Simulation summary

formula, symmetry, method, real part of the relative permittivity at 633 nm, imaginary permittivity ε″ at 633 nm
Pd8As2P, C2/m, r2SCAN meta-GGA, -3.1, 20